formula; symmetry; method; polaron-renormalized hole effective mass [mₑ]
ZnAl4As4Se; R3m; r2SCAN; 0.93
α-anhydrous magnesium sulfate; -; r2SCAN; 10
BaCuLaTe3; Pnma; r2SCAN+rVV10 and r2SCAN; 0.78
LaInS3; Pnma; r2SCAN; 2.1
BaCaSr2Te4; P2/m; r2SCAN+rVV10 and r2SCAN; 0.82
CdS2Zn; Pna21; r2SCAN; 1.5
AgSSe2SrY; Cmcm; r2SCAN; 0.93
Sb2S3; C2/m; r2SCAN+rVV10 and r2SCAN; 1.8
ThTe3; P21/m; r2SCAN+rVV10 and r2SCAN; 0.99
AlNi2SbZr2; I-42d; r2SCAN; 1.4
CuGaSSe; Cc; r2SCAN; 0.56
B2Ba2MgO6; R-3m; r2SCAN; 6.1
α-LiNOSi; -; r2SCAN; 7.6
α-dimagnesium tricarbide; -; r2SCAN; 2.2
wurtzite-derived Mg2SbN3; Cmc21; r2SCAN; 1.8
As3Cd2Ge2P; C2; r2SCAN+rVV10 and r2SCAN; 0.14